Simulation summary

At the HSE06 ΔSCF level, an O atom (bonded to 2 Si at 1.77 to 1.79 Å and 1 Al at 1.91 Å; 4.6 Å from the defect's centre; 0.4 Å into the amorphous Al2O3 from the interface) at an O vacancy (charge +2; 0.6 Å into the amorphous Al2O3 from the interface) in a stack of amorphous Al2O3 on an amorphous SiO2 substrate (remark: atoms' shifts narrowly missed their lab check; one small model of the interface) shows an EB(O 1s, with defect) − EB(O 1s, same atom without defect) of 3.10 eV.
According to r2SCAN ΔSCF, a vanadium-on-Ga substitution in beta-Ga2O3 (space group C2/m) (charge +2, on the Ga site with 4 O at 1.84 to 1.87 Å, atom: O with 1 V at 1.73 Å and 1 Ga at 2.11 Å, 1.7 Å from the defect) (remark: such values missed their lab check) has an O 1s core-level shift relative to the same site in the perfect crystal of 1.04 eV, a ΔEB(O 1s) relative to the perfect-crystal O site average of 1.15 eV, an initial-state term of ΔEB(O 1s) (defective minus perfect crystal, same site) of 1.50 eV and a core-hole screening component of the oxygen 1s XPS chemical shift vs. the same crystallographic site in the defect-free crystal of -0.46 eV.
According to HSE06 ΔSCF on r2SCAN geometries, an O atom (neighbours Ga at 1.85 Å (which has 4 O), Zn at 1.89 Å (3 O), Zn at 1.98 Å (4 O); 3.93 Å from the defect) at an O vacancy (charge +2; the missing O was bonded to 2 Ga and 1 Zn; nearest metals Zn at 1.8 Å, Ga at 2.2 Å, Ga at 2.3 Å, Zn at 2.9 Å and Zn at 3.4 Å) in InGaZnO4 (amorphous) (remark: not checked against measurements; a learned potential made the glass; without the cell's charged background, about 0.2 eV higher per unit of positive charge) has an O 1s binding energy relative to the average for oxygen in the defect-free film of 0.40 eV.
According to PBEsol ΔSCF on r2SCAN geometries, an interstitial C atom (C(i)) in corundum (Al2O3) (charge +2, atom: O with 1 C at 1.51 Å and 3 Al at 1.96 to 2.05 Å, 1.5 Å from the defect) (remark: such values missed their lab check; metastable, as the same atoms form a lower defect) has an O 1s binding energy shift with respect to the pristine bulk of 2.53 eV.
According to r2SCAN ΔSCF on HSE06 geometries, an O atom (bonded to 2 Si at 1.61 Å with an angle of 134°; 2.7 Å into the amorphous SiO2 from the interface) in a stack of (001)Si/SiO2 structure at 1.5% equibiaxial compressive strain (remark: atoms' shifts narrowly missed their lab check; one small model of the interface) has an oxygen 1s binding energy minus its average over the interior of the amorphous SiO2 layer of -0.06 eV.
At the r2SCAN ΔSCF on r2SCAN+rVV10 geometries level, an O atom (bonded to C and Si, and to Ru of the surface) of intact adsorbed SiMe3(OMe) on bare RuAl(110) (coverage 1.00 per nm²) (remark: not checked against measurements; at best metastable, as a reacted form is lower) shows a core-level O 1s binding-energy shift (relative to O bonded to C and Si in gaseous SiMe3(OMe), after adding the adsorbate-free surface's work function) of -0.17 eV, an initial-state part of the O 1s shift (relative to O bonded to C and Si in gaseous SiMe3(OMe), after adding the adsorbate-free surface's work function) of 2.25 eV and a final-state (screening) part of the O 1s shift (relative to O bonded to C and Si in gaseous SiMe3(OMe), after adding the adsorbate-free surface's work function) of -2.42 eV.
At the r2SCAN ΔSCF level, a vacancy of O next to interstitial H in wurtzite ZnO (space group P63mc) (charge +1, atom: O with 4 Zn at 1.91 to 2.02 Å, 3.2 Å from the defect) (remark: such values missed their lab check; the H fills the vacancy) shows an O 1s binding energy shift with respect to the pristine bulk of 0.59 eV, an O 1s initial-state CLS vs. defect-free bulk of 0.61 eV and a ΔEB(O 1s) due to final-state effects (vs. the pristine host) of -0.02 eV.
According to r2SCAN ΔSCF on HSE06 geometries, an O atom (bonded to 2 Hf at 2.05 to 2.13 Å and 1 Zr at 2.13 Å; 2.7 Å from the defect's centre; 5.6 Å into the orthorhombic Hf0.5Zr0.5O2 from the interface) at an O vacancy (charge 0; 3.0 Å into the orthorhombic Hf0.5Zr0.5O2 from the interface) in a stack of orthorhombic Hf0.5Zr0.5O2(100) film on an amorphous SiO2 substrate (remark: atoms' shifts narrowly missed their lab check; one small model of the interface; the alloy is an ordered stand-in) has an EB(O 1s, with defect) − EB(O 1s, same atom without defect) of -0.01 eV.